Simulation summary

monoclinic FeCoTe4 in P2/m, 2D form, 1L; HSE06 hybrid DFT; total magnetic moment per atom: 0.33 μB/atom
rhombohedral Co3Al4 in R3m, (11-20) face, slab thickness = 5.4 Å; WC; total magnetic moment per atom: 0.50 μB/atom
tetragonal Fe3Co2Ni in P4mm, (1 1 0) face, slab thickness = 3.5 Å; r2SCAN meta-GGA; total magnetic moment per atom: 2.26 μB/atom
AgNiO2 in C2/m, (100) surface, 10.4 Å film; HSE06 hybrid DFT; total magnetic moment per atom: 0.25 μB/atom
tetragonal TiNb2Mn3 in P4/mmm, (1 1 0) face, slab thickness = 8.5 Å; r2SCAN meta-GGA (remark: doubtful); total magnetic moment per atom: 0.53 μB/atom
orthorhombic FeCoNi4 in Pmm2, (1 1 0) face, slab thickness = 8.0 Å; HISS; total magnetic moment per atom: 1.47 μB/atom
tetragonal Fe3Al4 in I4/mmm, (1 0 0) face, slab thickness = 5.9 Å; r2SCAN meta-GGA; total magnetic moment per atom: 0.99 μB/atom
LaRuCo2 in R3m, (11-20) surface, 6.2 Å film; AM05; total magnetic moment per atom: 0.73 μB/atom